Simulation summary

Task: estimate the r²SCAN+D3(BJ) result for hafnium tantalum tin telluride (HfTaSnTe6) (#156) (uniaxial strain ∥ [1-100]: -3%).
Answer: average strain perpendicular to the loading direction 0.815 %